- LiCuGa (P6_3/mmc): r2SCAN calculated energy gap 0.00 eV